## tetragonal Mg<sub>4</sub>GaPb (P4/mmm, no. 123)
LDA results
density of states within about 0.4 eV of the Fermi energy: 0.332 states/eV per atom

## trigonal InAlBP<sub>3</sub> (P3m1, no. 156), (11-20) surface, 9.3 Å film
LDA results
calculated bandgap energy: 0.56 eV

## NbIrCo4 (F-43m), neutral Nb vacancy, 24-atom cell, from the pure elements
PET-OMat-S (machine-learned potential) results
E<sub>form</sub>: 3.94 eV

## tetragonal Zr<sub>3</sub>Se<sub>2</sub> (I4/mmm, no. 139), (100) surface, 7.3 Å film
r2SCAN+SOC results
density of states within about 0.2 eV of the Fermi energy: 1.161 states/eV per atom

## Sr2Au2PAs (P-6m2), neutral Au-on-As antisite, 24-atom cell, from the pure elements
MACE-MPA-0 (machine-learned potential) results
E<sub>form</sub>: 1.43 eV

## rhombohedral Li<sub>2</sub>CaAg<sub>2</sub>P<sub>2</sub> (R-3m, no. 166)
LDA results
remark: doubtful: it includes the strain energy of another functional's geometry
formation energy from the elements: -0.66 eV atom⁻¹

## monoclinic CdCa<sub>4</sub>O<sub>5</sub> (C2/m, no. 12)
GGA-PBEsol results
remark: doubtful
orientationally averaged effective hole mass (harmonic average): 1.694 m0

## In3Ga4P3As4 (R3m), Cd substituting for In (next to 4 As), 1 in 9
r2SCAN+D3(BJ)-ATM results
energy of substitution: 0.79 eV

## tetragonal Cr<sub>4</sub>Sn (I4/m, no. 87)
HSE results
calculated bandgap energy: 0.00 eV

## orthorhombic MgCdSTe (Pmm2, no. 25), neutral point defect S<sub>Te</sub>, 32-atom cell
HSE results
calculated largest eigenvalue gap in the neighborhood of the Fermi level: 1.875 eV
calculated highest occupied to lowest unoccupied eigenvalue gap: 1.875 eV

## tetragonal HfNi<sub>2</sub>Si<sub>2</sub> (I4/mmm, no. 139), point defect Sn<sub>Si</sub>, 1 in 10
r²SCAN results
energy of substitution: 2.18 eV

## cubic V<sub>7</sub>Pt (Im-3m, no. 229)
GGA-PBEsol results
density of states within about 0.4 eV of the Fermi energy: 1.125 states/eV per atom

## orthorhombic SnGe<sub>3</sub> (Cmcm, no. 63), (001) surface, 8.3 Å film, hydrogen-capped
r2SCAN+SOC results
ionisation energy: 4.56 eV

## monoclinic V<sub>4</sub>CrW (P2/m, no. 10)
SevenNet-l3i5 (machine-learned potential) results
elastic Debye temperature θ<sub>D</sub>: 329.6 K

## trigonal ZrCl (zirconium monochloride) (P-3m1, no. 164), free-standing 2D crystal, 1 layer
mTASK results
density of states within about 0.2 eV of the Fermi energy: 0.506 states/eV per atom

## monoclinic BaCuCrTe<sub>3</sub> (P2<sub>1</sub>/m, no. 11), neutral point defect V<sub>Te</sub> (next to 1 Cr and 3 Cu), 24-atom cell
r²SCAN results
total magnetization of the cell: 12 μ_B
largest local spin magnetic moment μ<sub>spin</sub>: 3.460 μ_B